DFT results

We ran DFT-r2SCAN on Sr3RhCu [P21/m] and found that its elastic constant C11 is 59.0 GPa, its elastic constant C12 is 14.7 GPa, its elastic constant C13 is 6.5 GPa, its elastic constant C22 is 57.7 GPa, its elastic constant C23 is 21.7 GPa and its elastic constant C33 is 32.7 GPa. We ran r²SCAN+rVV10 on triclinic AgPd2AuF8 [P-1, triclinic] and found that its elastic constant C44 is 28.4 GPa, its elastic constant C55 is 24.9 GPa, its elastic constant C66 is 26.0 GPa, its elastic constant C14 is 0.9 GPa, its elastic constant C15 is -18.3 GPa and its elastic constant C16 is 3.7 GPa. We ran r²SCAN+rVV10 on C11H10N2O4 [P-1] and found that its elastic constant C44 is 4.2 GPa, its elastic constant C55 is 5.5 GPa, its elastic constant C66 is 9.5 GPa, its elastic constant C14 is 0.3 GPa, its elastic constant C15 is 4.6 GPa and its elastic constant C16 is 4.2 GPa. We ran DFT-r2SCAN on monoclinic V8Cr2Co [C2/m, monoclinic] and found that its elastic constant C11 is 285 GPa, its elastic constant C12 is 180 GPa, its elastic constant C13 is 189 GPa, its elastic constant C22 is 290 GPa, its elastic constant C23 is 184 GPa and its elastic constant C33 is 277 GPa. We ran DFT-r2SCAN on orthorhombic Ba2PtO3 [Immm, orthorhombic] and found that its elastic constant C11 is 132 GPa, its elastic constant C12 is 53.5 GPa, its elastic constant C13 is 67.6 GPa, its elastic constant C22 is 275 GPa, its elastic constant C23 is 43.9 GPa and its elastic constant C33 is 200 GPa. We ran r²SCAN+rVV10 on triclinic C4H10N3O5P [P-1, triclinic] and found that its elastic constant C24 is 7.5 GPa, its elastic constant C25 is -0.2 GPa, its elastic constant C26 is 2.2 GPa, its elastic constant C34 is 8.4 GPa, its elastic constant C35 is -0.9 GPa and its elastic constant C36 is 0.2 GPa. We ran DFT-r2SCAN on monoclinic Ti5VN6 [C2/m, monoclinic] and found that its elastic constant C44 is 217 GPa, its elastic constant C55 is 211 GPa, its elastic constant C66 is 195 GPa, its elastic constant C15 is -23.2 GPa, its elastic constant C25 is 21.8 GPa and its elastic constant C35 is -1.6 GPa. We ran r²SCAN+rVV10 on cubic Ca3LaAs3 [P2_13, cubic] and found that its elastic constant C11 is 111 GPa, its elastic constant C12 is 24.2 GPa and its elastic constant C44 is 26.9 GPa. When hexagonal Ho6FeBi2 [P-62m, hexagonal] is calculated with r²SCAN+rVV10, the elastic constant C11 is 110 GPa, the elastic constant C12 is 39.6 GPa, the elastic constant C13 is 44.5 GPa, the elastic constant C33 is 85.7 GPa and the elastic constant C44 is 49.1 GPa. We ran r²SCAN+rVV10 on monoclinic C12H24CaCl2N6O7 [C2, monoclinic] and found that its elastic constant C11 is 37.9 GPa, its elastic constant C12 is 15.1 GPa, its elastic constant C13 is 14.4 GPa, its elastic constant C22 is 22.7 GPa, its elastic constant C23 is 16.2 GPa and its elastic constant C33 is 24.4 GPa. When hexagonal Pt2GaSi2 [P6_3/mmc, hexagonal] is calculated with DFT-r2SCAN, the elastic constant C11 is 216 GPa, the elastic constant C12 is 166 GPa, the elastic constant C13 is 99.3 GPa, the elastic constant C33 is 328 GPa and the elastic constant C44 is 74.0 GPa. When triclinic Pb5Ti5O14 [P1, triclinic] is calculated with r²SCAN+U, the elastic constant C45 is -9.4 GPa, the elastic constant C46 is 3.1 GPa and the elastic constant C56 is 18.2 GPa.